Calculations on MgTiRhAl (#216) with HSE06+SOC yield an intrinsic carrier concentration ni at T = 600 K of 1.4e+16 cm^-3 and an intrinsic carrier concentration ni at T = 900 K of 9.6e+17 cm^-3.